When a Zn atom (bonded to 4 O; 2.53 Å from the defect) at interstitial H (charge +1; as a hydroxyl; nearest metals Ga at 2.4 Å, Zn at 2.5 Å, Ga at 2.7 Å, Ga at 3.4 Å and Zn at 3.5 Å) in InGaZnO$_{4}$ in a low-density amorphous state at 5.24 g/cm³ is calculated with HSE06 on r²SCAN geometries (remark: such values missed their lab check; a learned potential made the glass; the sign means little, as η is near 1), the C_Q(⁶⁷Zn) is -17.9 MHz.
When a Zn atom (bonded to 4 O; to 5 O without the defect; 2.26 Å from the defect) at an O vacancy holding two H (charge +2; as one H on metal and a hydroxyl; the missing O was bonded to 2 In and 1 Zn; nearest metals In at 2.0 Å, In at 2.1 Å, Zn at 2.3 Å, In at 3.2 Å and Zn at 3.3 Å) in In-Ga-Zn oxide (amorphous, 5:1:3 metal atomic ratio) is calculated with LAK on r²SCAN geometries (remark: such values missed their lab check; a learned potential made the glass), the C_Q(⁶⁷Zn) is -27.6 MHz.
When a Zn atom (bonded to 5 O at 2.00 to 2.24 Å) in In-Ga-Zn oxide (amorphous, 5:1:6 metal atomic ratio) (quenched structure 4, no defects) is calculated with r²SCAN (remark: such values missed their lab check; a learned potential made the glass), the C_Q(⁶⁷Zn) is 17.6 MHz and the asymmetry η$_{Q}$ of the quadrupole coupling tensor is 0.49.
We ran r²SCAN with semicore states on a Zn atom (bonded to 4 O at 1.86 to 2.08 Å) in amorphous In-Ga-Zn oxide (In:Ga:Zn = 3:1:2) (defect-free, quenched sample 6) (remark: such values missed their lab check; a learned potential made the glass) and found that its C_Q(⁶⁷Zn) is -32.2 MHz.
We ran r²SCAN on a Zn atom (bonded to 4 O; 2.66 Å from the defect) at interstitial H (charge +1; as a hydroxyl; nearest metals Zn at 2.3 Å, In at 2.5 Å, Zn at 2.7 Å, Zn at 2.7 Å and Zn at 2.8 Å) in amorphous ternary oxide containing indium and zinc in a mole ratio of 1 to 3 (remark: such values missed their lab check; a learned potential made the glass; includes a lasting rearrangement of the glass; the sign means little, as η is near 1) and found that its C_Q(⁶⁷Zn) is -18.5 MHz and its asymmetry η$_{Q}$ of the quadrupole coupling tensor is 0.95.